First-principles data

Q: What does rev-vdW-DF2 give for NbWTe5 (#11)?
A: The volume is 27.0 Å^3/atom.